DFT results

Crystal & Symmetry & Method & Near-Fermi-level density of states (DOS, window half-width ≈ 0.2 eV) [states/eV per atom] \\
\hline
intermetallic Cu$_{2}$Ga$_{3}$ & P-3m1, no. 164 & GGA-PBEsol & 0.382 \\